Simulation summary

Task: estimate the SevenNet-l3i5 (machine-learned potential) result for Ba2AlO4 (I4/mmm).
Answer: lowest Γ-point phonon frequency excluding acoustic modes (imaginary reported as negative) 92.09 cm-1

Task: estimate the PET-OMat-S (machine-learned potential) result for Y2Co4Si3P (P4mm).
Answer: lowest Γ-point phonon frequency excluding acoustic modes (imaginary reported as negative) 121.4 cm-1

Q: What does DFT (PBEsol) give for Pt3Rh3Al2 (Pmmm)?
A: The lowest Γ-point phonon frequency excluding acoustic modes (imaginary reported as negative) is 73.04 cm-1.

Q: What does DFT-LDA give for KHgBr3 (Pm-3m)?
A: The lowest Γ-point phonon frequency excluding acoustic modes (imaginary reported as negative) is -42.61 cm-1.

Q: What does MACE-MPA-0 (machine-learned potential) give for TaNbInC (P-3m1)?
A: The lowest Γ-point phonon frequency excluding acoustic modes (imaginary reported as negative) is 50.48 cm-1.

Task: estimate the MACE-MPA-0 (machine-learned potential) result for CoAuCu4Sn6 (P-3m1).
Answer: lowest Γ-point phonon frequency excluding acoustic modes (imaginary reported as negative) 37.70 cm-1

Q: What does DFT (PBEsol) give for MgW2O6 (P-31m)?
A: The lowest Γ-point phonon frequency excluding acoustic modes (imaginary reported as negative) is -341.8 cm-1, the optical reflectivity at a wavelength of 589 nm is 12.06 %, the refractive index at 589 nm is 1.927, the k (589 nm) is 0.444, the refractive index at 193 nm is 1.871 and the k (193 nm) is 0.521.

Task: estimate the MACE-MPA-0 (machine-learned potential) result for Ca2RuSbO6 (C2/m).
Answer: lowest Γ-point phonon frequency excluding acoustic modes (imaginary reported as negative) 81.28 cm-1

Task: estimate the PET-OMAD-S (machine-learned potential) result for KBaMo6Se6 (P-6).
Answer: lowest Γ-point phonon frequency excluding acoustic modes (imaginary reported as negative) 61.53 cm-1

Task: estimate the MACE-MPA-0 (machine-learned potential) result for BeIn5O8 (F-43m).
Answer: lowest Γ-point phonon frequency excluding acoustic modes (imaginary reported as negative) 62.67 cm-1

Task: estimate the MACE-MPA-0 (machine-learned potential) result for ordered In0.5Al0.5BSb2 (I-42m) (remark: doubtful: it relaxed to a cell whose proportions differ from the given one's by over 8%).
Answer: lowest Γ-point phonon frequency excluding acoustic modes (imaginary reported as negative) 63.79 cm-1

Task: estimate the DFT-LDA result for CrRh2Ni9 (P4/mmm) (remark: doubtful).
Answer: lowest Γ-point phonon frequency excluding acoustic modes (imaginary reported as negative) 111.6 cm-1

Task: estimate the PET-OMAD-S (machine-learned potential) result for Mo2SnC (R3m).
Answer: lowest Γ-point phonon frequency excluding acoustic modes (imaginary reported as negative) 94.25 cm-1

Task: estimate the SevenNet-l3i5 (machine-learned potential) result for Zn2SnHfO6 (R3).
Answer: lowest Γ-point phonon frequency excluding acoustic modes (imaginary reported as negative) 67.22 cm-1

Task: estimate the MACE-MPA-0 (machine-learned potential) result for Sr2RuSe4 (I4/mmm).
Answer: lowest Γ-point phonon frequency excluding acoustic modes (imaginary reported as negative) -89.86 cm-1

Task: estimate the PET-MAD-S 1.6 (machine-learned potential) result for AgCd2InSe4 (Cm).
Answer: lowest Γ-point phonon frequency excluding acoustic modes (imaginary reported as negative) 17.73 cm-1

Task: estimate the DFT (PBEsol) result for UIrGa5 (P4/mmm).
Answer: lowest Γ-point phonon frequency excluding acoustic modes (imaginary reported as negative) 102.6 cm-1

Q: What does GFN1-xTB (tight binding) give for In5GaP5As (P3m1)?
A: The lowest Γ-point phonon frequency excluding acoustic modes (imaginary reported as negative) is 23.87 cm-1.

Task: estimate the EAM (force field) result for Co4Cu5Ni (P2/m).
Answer: lowest Γ-point phonon frequency excluding acoustic modes (imaginary reported as negative) 73.39 cm-1

Task: estimate the SevenNet-l3i5 (machine-learned potential) result for Sc6Co2Ru3 (Immm).
Answer: lowest Γ-point phonon frequency excluding acoustic modes (imaginary reported as negative) 55.44 cm-1

Q: What does PET-OMAD-S (machine-learned potential) give for Mg4AlSe5 (I4/mmm)?
A: The lowest Γ-point phonon frequency excluding acoustic modes (imaginary reported as negative) is 55.47 cm-1.

Task: estimate the PET-OMat-S (machine-learned potential) result for ordered Mg0.8Cd0.2Se0.4Te0.6 (R3m).
Answer: lowest Γ-point phonon frequency excluding acoustic modes (imaginary reported as negative) 24.25 cm-1

Task: estimate the MACE-MPA-0 (machine-learned potential) result for CoPdNi3 (Imm2).
Answer: lowest Γ-point phonon frequency excluding acoustic modes (imaginary reported as negative) 109.9 cm-1

Q: What does MACE-MPA-0 (machine-learned potential) give for Rh2B3 (P6_3/mmc) (remark: doubtful: it relaxed to a cell whose proportions differ from the given one's by over 8%)?
A: The lowest Γ-point phonon frequency excluding acoustic modes (imaginary reported as negative) is 83.60 cm-1.